Computed values

F6IrK2 [P-3m1, #164], substitutional cesium on the potassium site, sublattice concentration 1/6 / HISS / total magnetic moment per cell 3 μB
BeGeNa2Se4 [I-4, #82] / r2SCAN / length of lattice vector a 6.563 angstrom / c lattice constant 8.982 angstrom
NiRh4 [I4/m, #87] / PBEsol / cell volume per atom 12.9 Å³ per atom
(010) ordered CaS0.8Se0.2 surface [C2/m, #12], d_slab = 6.0 Å / PBEsol+D3 / ionization potential (IP) 3.61 eV
Ca2Co3O8 [C2/m, #12], substitutional ruthenium on the cobalt site (site 1 of 2), sublattice concentration 1/6 / PBEsol / average DOS within approximately ±0.4 eV of the Fermi level 0.572 states/eV per atom / spin polarization near the Fermi level -45.68 % / total magnetic moment per cell 5.06 μB / maximum local spin moment 0.601 μB
(11-20) BaF6Mo surface [R-3m, #166], d_slab = 11.2 Å / HISS / ionization potential (IP) 7.68 eV
In2Zn4Zr3 [C2/m, #12] / PET-OMat-S (machine-learned potential) / cell volume per atom 19.1 Å³ per atom
(100) NbNi2Rh surface [Pmmn, #59], d_slab = 8.5 Å / PBEsol / computed energy band gap 0.00 eV
As3Au8Cs2PRb2 [C222, #21] / PET-OMAD-S (machine-learned potential) (remark: doubtful: it relaxed to a cell whose proportions differ from the given one's by over 8%) / bulk modulus B_0 33 GPa
(110) Pb7S3Se4 surface [C2/m, #12], d_slab = 8.3 Å / HSE06 / ionization potential (IP) 5.11 eV
Hf2MnB2 [P4/mbm], Re substituting for Mn, 1 in 6 / r2SCAN / energy of substitution -0.85 eV
β-AgAlO2, substitutional phosphorus on the oxygen site (3-fold site), sublattice concentration 1/16 / MACE-MPA-0 (machine-learned potential) / energy of substitution 4.41 eV
AuNb5Pd4 [P4/mmm, #123] / r2SCAN+D3(BJ) (remark: doubtful: it includes the strain energy of another functional's geometry) / ΔH_f -0.27 eV/atom
(110) FH2K2Rb surface [I4/mmm, #139], d_slab = 11.2 Å / MS0 / electron affinity χ 0.48 eV
ReSTe [F-43m, #216], substitutional germanium on the rhenium site, sublattice concentration 1/16 / LDA (remark: doubtful: the moment doesn't fit the electron count, so bands are partly filled on this k-mesh) / computed gap between the highest occupied and lowest unoccupied levels 0.000 eV
(11-20) Br3Cs surface [R-3m, #166], d_slab = 6.4 Å / HSE06 / surface formation energy 0.04 J/m²